Computed values

With DFT-r2SCAN, we obtain for EuB2O2S2 in C2/c (remark: the magnetic order is undecided) a total magnetic moment per atom of 1.0 μ_B/atom. Calculations on cubic F2 Mn1 in Fd3̄m with DFT-r2SCAN yield a formation energy of -2.7 eV/atom. In the lab, F2 Mn1 (P42/mnm) shows a formation enthalpy of -794.96 kJ/mol (298 K). With DFT-PBE, we obtain for orthorhombic Lu2 O3 in Pbcn a shear modulus of 75 GPa and a modulus of elasticity of 194 GPa. As measured, Lu2 O3 (Ia-3) has a Young's modulus of 200 GPa (ceramic). As measured, Lu2 O3 (Mn2O3 type, Ia-3) has a shear modulus of 69.31 GPa (polycrystal, 293 K, 96% dense, resonance). With DFT-HSE06, we obtain for triclinic O7 Pb1 S2 in P1̄ a calculated energy band gap of 6.5 eV. With DFT-r2SCAN, we obtain for cubic Be2 Pd1 in Fm3̄m a total magnetic moment per atom of 0.0 μ_B/atom. With DFT-r2SCAN, we obtain for GdTe2 in Pbcm a volume per atom of 32 Å3/atom. Calculations on elpasolite Cs₂NaUCl₆ with r²SCAN+rVV10 yield a calculated energy band gap of 1.7 eV. With r²SCAN+rVV10, we obtain for tetragonal Ag2 Be3 Te4 in P4̄m2 a formation energy of -0.2 eV/atom. With DFT-r2SCAN, we obtain for triclinic Li1 N6 Na1 in P1̄ a calculated energy band gap of 4.3 eV. With DFT-PBE, we obtain for tetragonal Ag1 F6 Ta1 in P4₂/mcm a formation energy of -2.7 eV/atom. Calculations on monoclinic Cu2 F10 Pd3 in P2₁/c with DFT-r2SCAN yield a total magnetic moment per atom of 0.0 μ_B/atom. With derived from r²SCAN and from AFQMC on cohesion (with the RPA's size correction), we obtain for c-BN a cohesive energy per unit volume (AFQMC) of 1.154 eV/Å³. With DFT-r2SCAN, we obtain for triclinic Cu1 O8 Sc1 W2 in P1 a formation energy of -2.4 eV/atom. Calculations on tetragonal Au2 Br1 Cl1 in I4₁md with DFT-HSE06 yield a calculated smallest direct band-gap energy Eg,dir of 2.45 eV. With DFT-r2SCAN, we obtain for tetragonal Ca1 H1 Pt1 Si1 in P4/nmm a calculated density of 6.81 g/cm3, a decomposition energy (negative if stable) of 116 meV per atom, a crystal binding energy relative to isolated atoms of 4.46 eV/atom and a density of states at the Fermi energy of 0.31 per eV per atom. Calculations on monoclinic B1 C1 Th3 in C2/m with DFT-r2SCAN yield a total magnetic moment per atom of 0.0 μ_B/atom.